DFT results

| formula | symmetry | functional | calculated band gap [eV] |
|---|---|---|---|
| In2Ga3P4As | Imm2 | DFT-HSE06 | 1.75 |